First-principles data

We ran GGA-PBEsol on a 2D form of Sn₄TiS₁₀ and found that its calculated widest gap near the Fermi level is 0.589 eV and its calculated gap between filled and empty levels is 0.589 eV.
When ordered W₀.₅Mo₀.₅Te₂ [P6̄m2, no. 187] is calculated with HSE06 hybrid DFT, the calculated widest gap near the Fermi level is 1.185 eV and the calculated gap between filled and empty levels is 1.185 eV.
We ran DFT-LDA on Se substituting for Cl in Ac2O2BrCl [P4mm] (1 in 4) and found that its calculated widest gap near the Fermi level is 3.336 eV and its calculated gap between filled and empty levels is 0.000 eV.
We ran HSE06@PBE on a neutral vacant F site in ZrHfN₂F₂ [P4̄m2, no. 115] (24-atom cell) and found that its calculated widest gap near the Fermi level is 2.821 eV, its calculated gap between filled and empty levels is 1.065 eV, its net spin moment of the cell is 1 μB and its largest spin moment on one atom is 0.090 μB.
When a Zn dopant on an Al site (site 2 of 2) in Al₂GaInO₆ [R3, no. 146] (1 in 8) is calculated with GGA-PBE, the calculated widest gap near the Fermi level is 2.666 eV and the calculated gap between filled and empty levels is 0.000 eV.
We ran RPBE on neutral antisite Al on the Ag sublattice (site 2 of 2) in GaAlAg₂Se₄ [I4̄, no. 82] (40-atom cell) and found that its calculated widest gap near the Fermi level is 0.584 eV and its calculated gap between filled and empty levels is 0.000 eV.
When neutral antisite Ge on the Si sublattice (site 2 of 5) in ordered Ge₀.₅Si₂.₅N₄ [Pm, no. 6] (28-atom cell) is calculated with DFT-LDA, the calculated widest gap near the Fermi level is 3.915 eV and the calculated gap between filled and empty levels is 3.915 eV.
We ran PBE0@PBE on a Bi dopant on a Sb site in CaLiSb [P4/nmm, no. 129] (under +1% of biaxial strain in the (001) plane (on the ordered crystal's own axes), 1 in 8) and found that its calculated widest gap near the Fermi level is 2.125 eV and its calculated gap between filled and empty levels is 2.125 eV.